Compound & Symmetry & Method & Result \\
\hline
ScHf2Te4 & C2/m & r2SCAN+rVV10 & scandium 3d density of states at the Fermi energy per eV per scandium atom 0.29; hafnium 5d density of states at the Fermi energy per eV per hafnium atom 1.09; tellurium 5s density of states at the Fermi energy per eV per tellurium atom 0.004; tellurium 5p density of states at the Fermi energy per eV per tellurium atom 0.10 \\
Sc$_{3}$MnIn$_{3}$Ge$_{2}$ & No. 189 & r2SCAN meta-GGA & scandium 3d density of states at the Fermi energy per eV per scandium atom 0.74; manganese 3d density of states at the Fermi energy per eV per manganese atom 0.77; indium 5s density of states at the Fermi energy per eV per indium atom 0.017; indium 5p density of states at the Fermi energy per eV per indium atom 0.12; germanium 4s density of states at the Fermi energy per eV per germanium atom 0.010; germanium 4p density of states at the Fermi energy per eV per germanium atom 0.15 \\